{"compound": "hexagonal CoNiAs", "space_group": "P-62m, #189", "system": "neutral vacant cobalt site (Va_Co), 27-atom cell, μi = μi(pure element)", "method": "HSE06", "remark": "doubtful: it includes the strain energy of another functional's geometry", "formation energy [eV]": -0.77}
{"compound": "orthorhombic Co2PtCu5", "space_group": "Cmmm, #65", "system": "neutral platinum on the cobalt site (Pt_Co) (next to 2 Co, 8 Cu and 2 Pt), 32-atom cell, μi = μi(pure element)", "method": "HSE06", "remark": "doubtful: it includes the strain energy of another functional's geometry", "formation energy [eV]": -0.08}
{"compound": "alpha-Y2NCl3", "system": "neutral vacant nitrogen site (Va_N), 24-atom cell, μi = μi(pure element)", "method": "r²SCAN+rVV10", "formation energy [eV]": 5.07}
{"compound": "Sc6Ga2O", "space_group": "Fm-3m", "system": "neutral O vacancy, 36-atom cell, from the pure elements", "method": "HSE06", "remark": "doubtful: it includes the strain energy of another functional's geometry", "formation energy [eV]": 6.15}
{"compound": "tetragonal BaLa4FeCu4O13", "space_group": "P4/m, #83", "system": "neutral vacant lanthanum site (Va_La), 46-atom cell, μi = μi(pure element)", "method": "r2SCAN", "formation energy [eV]": 9.93}
{"compound": "rhombohedral Ti2Ni3Cu3", "space_group": "R32, #155", "system": "neutral nickel on the titanium site (Ni_Ti), 32-atom cell, μi = μi(pure element)", "method": "r2SCAN", "formation energy [eV]": 2.10}
{"compound": "SnGeSe2", "system": "neutral vacant germanium site (Va_Ge) (site 1 of 2) in a sheet, 32-atom cell, μi = μi(pure element)", "method": "r2SCAN", "remark": "doubtful: it includes the strain energy of another functional's geometry", "formation energy [eV]": 0.78}
{"compound": "rhombohedral Pb2CdSnSe4", "space_group": "R-3m, #166", "system": "neutral interstitial copper (Cu_i), 32-atom cell, μi = μi(pure element)", "method": "PBEsol", "remark": "doubtful", "formation energy [eV]": 0.87}
{"compound": "orthorhombic Y3AlN", "space_group": "Cmcm, #63", "system": "neutral vacant yttrium site (Va_Y) (14-fold site), 30-atom cell, μi = μi(pure element)", "method": "PET-OMAD-S (machine-learned potential)", "formation energy [eV]": 2.44}
{"compound": "trigonal Hf3Zr2S6Se4", "space_group": "P3m1, #156", "system": "neutral vacant hafnium site (Va_Hf) (next to 6 Se), 45-atom cell, μi = μi(pure element)", "method": "SCAN+rVV10", "remark": "doubtful: it includes the strain energy of another functional's geometry", "formation energy [eV]": 7.70}
{"compound": "rhombohedral Ca2LaZn2Ga2", "space_group": "R-3m, #166", "system": "neutral vacant zinc site (Va_Zn), 28-atom cell, μi = μi(pure element)", "method": "r2SCAN", "formation energy [eV]": 1.38}
{"compound": "orthorhombic W2VReS8", "space_group": "Pmm2, #25", "system": "neutral vanadium on the tungsten site (site 1 of 2), 24-atom cell, μi = μi(pure element)", "method": "HSE06+D3(BJ)", "remark": "doubtful: it includes the strain energy of another functional's geometry", "formation energy [eV]": 0.03}
{"compound": "rhombohedral Pt3Ag4", "space_group": "R3, #146", "system": "neutral interstitial nitrogen (N_i), Ag-rich environment, 28 atoms per supercell", "method": "r²SCAN-L", "remark": "doubtful: it includes the strain energy of another functional's geometry", "formation energy [eV]": 2.54}
{"compound": "rhombohedral HfNbTi3C5", "space_group": "R3m, #160", "system": "neutral interstitial hydrogen (H_i), 40-atom cell, μi = μi(pure element)", "method": "MACE-MPA-0 (machine-learned potential)", "formation energy [eV]": 0.65}
{"compound": "tetragonal Ti3Ru2Au", "space_group": "P4/mmm, #123", "system": "neutral vacant gold site (Va_Au), 24-atom cell, μi = μi(pure element)", "method": "TM", "remark": "doubtful: it includes the strain energy of another functional's geometry", "formation energy [eV]": 2.11}
{"compound": "tetragonal MgZn3O4", "space_group": "I4/mmm, #139", "system": "neutral vacant oxygen site (Va_O) (next to 2 Mg and 4 Zn), 40-atom cell, μi = μi(pure element)", "method": "TM", "remark": "doubtful: it includes the strain energy of another functional's geometry", "formation energy [eV]": 4.89}